Computed values

Crystal, System, Functional, Remark, Result
the transition state for diffusion of H into the Al-terminated NiAl(100) surface, "the most weakly bound atom of an adsorbed layer of 10.6 H atoms/nm² (7 per cell), with the others left on the surface, between its most stable site on the surface and that up to 2.15 Å deep", rev-vdW-DF2, -, max. host atom displacement (combined effect of all H in the cell) 0.37 Å; substrate deformation energy per supercell caused by all its H atoms 0.62 eV
the transition state for diffusion of F into the Ru/Si-terminated CsCl-type RuSi(110) surface, "the most weakly bound atom of an adsorbed layer of 9.6 F atoms/nm² (7 per cell), with the others left on the surface, between its most stable site up to 2.15 Å deep and that 2.15 to 4.3 Å deep", rev-vdW-DF2, the saddle leads to a state with a displaced host atom, max. host atom displacement (combined effect of all F in the cell) 1.37 Å; substrate deformation energy per supercell caused by all its F atoms 8.03 eV
interstitial chlorine impurity just beneath the (10-10) face of ruthenium, "1.4 Cl atoms/nm², most stable site 2.15 to 4.3 Å deep", rev-vdW-DF2, "metastable, as a structure with a displaced host atom lies over 1 eV lower", maximum relaxation distance of any host atom 0.83 Å; elastic strain energy stored in the host lattice 3.97 eV
transition state for diffusion of C into the Si/Ti-terminated C54-TiSi2(131) surface, "axes a < b < c, 1.4 C atoms/nm², between its most stable site up to 2.15 Å deep and that 2.15 to 4.3 Å deep", rev-vdW-DF2, -, maximum relaxation distance of any host atom 1.27 Å; elastic strain energy stored in the host lattice 1.59 eV